According to r²SCAN, Pt4SiH2 (space group I4/mmm, tetragonal) has a calculated density of 15.37 g/cm^3, a cohesive energy of 4.83 eV/atom and a D(EF) of 0.252 per eV per atom. At the HSE level, Cd2Br5(CN) (space group Cm) shows a computed Eg (direct) of 2.67 eV. According to r2SCAN+rVV10, NaTi2NbS6 (space group P-31m, trigonal) has a volume per atom of 20.9 Å³/atom. According to r2SCAN, from the Fermi surface, Fe2IrZn (space group P4/mmm) has an average plasma frequency of 1.33 eV. At the r2SCAN+rVV10 level, Be(N3)2 (space group P-4m2) shows a calculated density of 1.90 g/cm^3 and a cohesive energy of 4.48 eV/atom. According to HSE, Sc(CO3)F (space group Pmma, orthorhombic) has a computed Eg (direct) of 5.93 eV, a calculated density of 2.64 g/cm^3 and an energy above the convex hull of competing phases of -66 meV/atom. At the r2SCAN+rVV10, for the best-conducting or the mean polarisation level, CaMgGaN (space group Pmmn, orthorhombic) shows an energy of the lowest-lying plasmon mode for the most conducting or the mean polarization of 3.80 eV. According to r2SCAN+rVV10, Cu3O4 (space group Pm-3n, cubic) has a ΔEf of -0.56 eV/atom. At the HSE level, KCO3 (space group P2_1/c, monoclinic) shows a computed Eg (direct) of 6.50 eV. According to r2SCAN+rVV10, In2TeSe2 (space group Cc, monoclinic) has an electron density-of-states effective mass of 0.14 m0, an effective electron mass mn* in the direction of lowest mass of 0.14 m0, an electron effective mass in the heaviest direction of 0.17 m0, a CB to CB+1 separation ΔE at the CBM k-point of 0.47 eV, a hole density-of-states effective mass of 1.15 m0 and a hole effective mass in the lightest direction of 0.52 m0. At the GGA-PBEsol level, Li6AsN (space group R-3m, rhombohedral) shows a ΔEf of -0.35 eV/atom. Experiment gives CsGeI3 (R3m) a band gap of 1.63 eV. According to r2SCAN+rVV10, CsGeI3 (space group Pmn2_1, orthorhombic) has a computed Eg (direct) of 0.92 eV.